Formula & Symmetry & System & Theory & Remark & Result \\
\hline
monoclinic Ga2O3 & - & Zr-vacancy pair (Zr_Ga–V_Ga), first Ga site 4-coordinate by O, mean 1.84 Å, second Ga site 4-coordinate by O, mean 1.84 Å, spin-only moments 1 μB (charge +1) and 2 μB (charge 0), charge +1 in a higher-lying local minimum & HSE & it has rearranged away from the named sites; one charge is never the lowest (negative U); may be a broken-symmetry spin state; its two charges lie on unlike sites; from an extrapolated curve; such values missed their lab check & lattice relaxation energy in charge state +1, starting from the relaxed structure of charge state 0 1.13 eV; dimensionless Huang–Rhys coupling constant S for the defect relaxing in charge state +1 from its charge 0 geometry 28 \\
a free-standing (111) film of 6 cation layers cut from polar orthorhombic (Pca21) ZrO2 & - & polar axis c, with 1 × (OH⁻ added on the positive face and H⁺ added on the negative face), doped with 1 Al for Zr and 1 interstitial H per 46 Å² cell, dopants in the middle layers & r²SCAN on r²SCAN+rVV10 geometries & not checked against measurements & reaction energy for Al doping that consumes corundum and H2O and yields monoclinic ZrO2 0.970 eV per Al \\
sapphire (Al2O3) & - & P replacing Al (P_Al), q = +2 & HSE06 (partly with r²SCAN force constants) + T-matrix & not checked against measurements; the defect's scattering is probably a little low; a charged defect's resonance can depend on the cell's size & lowest phonon scattering resonance frequency (sharp or broad) from phase-shift analysis 11 THz \\
inward migration of atomic oxygen at the (10-11) surface of ruthenium & - & O_ads → O_sub for the weakest-bound of 7 adatoms per cell (10.6 atoms nm⁻²), minimum-energy sites, subsurface site taken within the first 2.15 Å, coadsorbates staying on the surface & RPBE + harmonic transition-state theory on rescaled rev-vdW-DF2 geometries and vibrations & not checked against measurements & log10 k (k in s⁻¹) at 200 °C -14.4; log10 k (k in s⁻¹) at 300 °C -9.7; log10 k (k in s⁻¹) at 400 °C -6.4 \\
abstraction reaction CoCl2 + SiCl3 → CoCl + SiCl4 in the gas phase & - & - & transition-state theory with Eckart tunneling on PW6B95-D3(BJ)//ωB97X-D3(BJ) & not checked against measurements; in ωB97M-V at 300 °C it's limited by collisions, so only an upper bound; overstated, as the saddle lies below the reactants & log10 of the bimolecular rate constant in cm³/(molecule·s) at 100 °C (high-pressure limit) -9.6; log10 of the bimolecular rate constant in cm³/(molecule·s) at 200 °C (high-pressure limit) -9.5; log10 of the bimolecular rate constant in cm³/(molecule·s) at 300 °C (high-pressure limit) -9.5; log10 of the bimolecular rate constant in cm³/(molecule·s) at 400 °C (high-pressure limit) -9.4 \\
clean AlAs(001)-c(4×4)β & - & reaction PH3(g) → PH2* + H* (dissociative adsorption) at the two atoms of one dimer (bare As and bare As), the dimer is the middle one of its block, 1.28 nm² cell & RPBE//r²SCAN+rVV10 & r2SCAN+rVV10 missed its lab check on barriers; other bonds change too & ΔE‡_rev 0.57 eV \\
hydroxylated hexagonal La2O3(0001), with 10.0 OH per nm² & - & surface O atom (bonded to H and 2 La, and to Al of the adsorbate; 0.2 Å above the adsorbate-free surface's top heavy atom) beside the adsorbed product of the step O-H* + AlCl3 → O-AlCl2* + HCl, coverage 0.83 per nm² & r²SCAN ΔSCF on r²SCAN+rVV10 geometries & its lab check passed, but had no case like this; one of several forms of this termination; the surface is metastable, as it has a lower form; the product may have lower forms; a little less sure, as it converged slowly & O 1s BE (vs. E_vac of the adsorbate-free surface, one-point calibration to experiment) 535.83 eV \\
MgAl2O4 spinel & Fd-3m, no. 227 & interstitial Ta (Ta_i), using elemental reference phases for the atomic chemical potentials & HSE & a lower state may be missing; a hybrid suits this metal reservoir poorly; not checked against measurements & formation energy ΔEf with the Fermi level at the center of the bandgap 6.25 eV; favored charge state for the Fermi level at the gap center 4 e; defect formation energy of the +4 charge state for EF at the valence band edge -8.12 eV; defect formation energy of the +3 charge state for EF at the valence band edge -4.52 eV; defect formation energy of the +2 charge state for EF at the valence band edge 0.32 eV; defect formation energy of the +1 charge state for EF at the valence band edge 5.99 eV \\
Si(111)-(2×2) with adatoms, clean & - & reaction SiF4(g) → SiF3* + F* (dissociative adsorption; SiF3 goes to the Si rest atom and F to the Si adatom) at an adatom and the nearest rest atom (bare Si and bare Si), slab area 1.54 nm² per cell & r²SCAN+rVV10 & - & ΔZPE (adsorbed reactants → transition state) -0.02 eV; zero-point energy of the transition state relative to that of the isolated reactants -0.01 eV; change in zero-point energy upon adsorption, before any reaction 0.01 eV; ZPE correction to the reaction energy, separated reactants to product 0.03 eV \\
F/NH-terminated β-Si3N4(0001) (6.0 F/nm², 6.0 NH/nm²) & - & etch step (*N)2(*NH)SiF + COF2(g) → (*N)2SiF2 + *NH(COF) (COF2 breaking the Si-N back bond (to *NH)), supercell cross-section 1.50 nm² & HSE06-D3(BJ)//r²SCAN+rVV10 & not checked against measurements & E_ads of the reactant (negative if bound) -0.30 eV; reaction energy from separated reactants to product 1.74 eV; energy of reaction from isolated reactants to product at the most favorable site sampled 0.87 eV \\
the reaction Hf(N(CH3)2)3Cp(g) + (CH3)3CNH2(g) → HfN(s) + CpH(g) + CH3C(CH2)CH3(g) + 5/2 HN(CH3)2(g) + 1/2 CH3NCH2(g) & - & - & r²SCAN+rVV10//rev-vdW-DF2 & this method missed its lab check, putting depositions too far uphill & ΔE_elec of reaction 1.25 eV; reaction free energy at 200 °C with each gas at 1 bar -1.17 eV; reaction free energy at 300 °C with each gas at 1 bar -1.62 eV; reaction free energy at 400 °C with each gas at 1 bar -2.07 eV \\
isolated Bi adatom at the A step of stepped Ti(0001) (square microfacet) & - & - & transition-state theory on r²SCAN+rVV10 with PBEsol's prefactor & this method missed its lab check on barriers; the prefactor is assumed, and may be tenfold off & Γex per path for step descent at 25 °C 2.8e+08 s⁻¹; Γex per path for step descent at 100 °C 1.4e+09 s⁻¹; Γex per path for step descent at 250 °C 8.7e+09 s⁻¹; Γex per path for step descent at 400 °C 2.4e+10 s⁻¹ \\